Computed values

Within hybrid DFT (HSE06), Nb2BaO6 (C2/m, No. 12) is found to have a shortest O nearest-neighbour distance of 1.797 Å and a maximum first-shell bond length around oxygen of 2.190 Å.